Computed values

| Formula | Symmetry | Method | Result |
|---|---|---|---|
| NaNi$_2$AtO$_6$ | R3 | r2SCAN+U | effective density of states for holes at T = 300 K 1.4e+21 cm^-3; energy offset ΔE to the next same-spin valence band 0.00 eV; separation of the valence-band edges of the two spin channels 0.15 eV |
| Na6ZnTe4 | P63mc | r2SCAN+rVV10 | volume 29 Å3/atom |
| Ca(SH)Br | P6$_3$mc | r2SCAN+rVV10 | splitting of the top two valence bands 0.00 eV |
| LaY$_3$Mg$_4$ | P4/mmm | r²SCAN | average Bader volume per La atom 32.3 Å³; average Bader volume per Y atom 24.5 Å³; average Bader volume per Mg atom 30.7 Å³ |
| SrSc$_4$Si$_5$O$_{17}$ | P2$_1$/m | HSE | computed smallest valence-to-conduction band separation at the same k-point 6.60 eV; computed band gap with SOC 6.48 eV |
| LaCuON | P4/nmm | HSE | computed single-spin-channel band gap 3.08 eV |
| La$_{12}$Ni$_6$Au | Im$\bar{3}$ | r²SCAN | elastic stiffness C11 62.2 GPa; elastic stiffness C12 31.9 GPa; elastic stiffness C44 10.7 GPa |
| CaPdO$_3$ | Imma | r²SCAN | density of states effective mass for electrons 2.2 m₀; N$_C$ (300 K) 8.1e+19 cm^-3; energy difference between the first and second conduction bands 0.09 eV; effective hole mass 1.8 m₀; density of states effective mass of holes 2.1 m₀; effective density of states for holes at T = 300 K 7.8e+19 cm^-3 |
| η-phase Ti$_4$Fe$_2$O | - | r²SCAN | σ$_{abs}$/V for a small spherical nanoparticle in water at λ = 400–700 nm 11 μm²/μm³; σ$_{abs}$/V for a small spherical nanoparticle in water at λ = 700–1350 nm 4.1 μm²/μm³ |
| Pb3Bi2Se2S4 | R-3m | r2SCAN+rVV10 | density of states effective mass for electrons 0.24 m₀; N$_C$ (300 K) 2.9e+18 cm^-3; energy difference between the first and second conduction bands 0.33 eV; effective hole mass 0.29 m₀; density of states effective mass of holes 0.28 m₀; effective density of states for holes at T = 300 K 3.7e+18 cm^-3 |
| La$_2$Ru$_2$GaSn | Cm | r²SCAN | σ$_{abs}$/V for a small spherical nanoparticle in water at λ = 400–700 nm 14 μm²/μm³; σ$_{abs}$/V for a small spherical nanoparticle in water at λ = 700–1350 nm 5.8 μm²/μm³ |
| K3TaPo4 | I-43m | r2SCAN + SOC | r2SCAN band gap with spin-orbit coupling 0.73 eV |